Computed values

formula	system	functional	remark	shift of the vacuum level from the unmodified surface (against the potential deep in the slab) [eV]
initially bare rutile TiO2(110), after replacing 1.7 O per nm² by S	1.15 nm² surface cell	HSE06//r2SCAN+rVV10	sensitive to the slab's thickness	0.20